Computed values

GaAs3O6 (space group P31c, #159) / HSE06 / volume: 21 Å³/atom
Li2PtAl2 (space group R-3m, #166) / r²SCAN / volume: 14 Å³/atom